Calculations on rhombohedral NaCu$_{2}$S$_{2}$ [R3m] (wavelength: 633, thickness: 10) with r2SCAN, from the optical spectrum yield a free-carrier plasma energy of 3.35 eV.
With r2SCAN+rVV10, we obtain for 3R-Ta$_{2}$CS$_{2}$ [R-3m] a cell volume per atom of 15.9 Å^3/atom.
Calculations on orthorhombic CaW$_{2}$O$_{6}$ [Pmn2$_{1}$] with r2SCAN yield a cell volume per atom of 12.6 Å^3/atom.
Calculations on tetragonal CaCu$_{2}$Al$_{2}$ [I4/mmm] with r2SCAN yield a rigidity modulus of 37.4 GPa and a Young's modulus (Y) of 96.9 GPa.